Computed values

LaBaNaBr$_6$ (P$\bar{3}$1c) / r2SCAN+rVV10 / Ba NQCC (absolute value) 7.63 MHz / highest ν$_{NQR}$(Ba) 3.81 MHz / EFG tensor eigenvalue V$_{zz}$ for La 0.53 ×10²¹ V/m² / asymmetry parameter of the electric field gradient at La 0.00 / La NQCC (absolute value) 2.64 MHz / highest ν$_{NQR}$(La) 0.566 MHz
Ni3Sb2Te2 (C2/m) / DFT (r2SCAN) / volume-specific absorption cross-section σ$_{abs}$/V of a small sphere in H₂O (400–700 nm) 17 μm²/μm³ / volume-specific absorption cross-section σ$_{abs}$/V of a small sphere in H₂O (700–1350 nm) 3.8 μm²/μm³